First-principles data

Q: What does HSE06@PBE give for a two-dimensional (2D) nanosheet of hexagonal boron nitride (BN) (P6̄m2) (2 monolayers) (remark: doubtful)?
A: The ionization energy is 6.68 eV.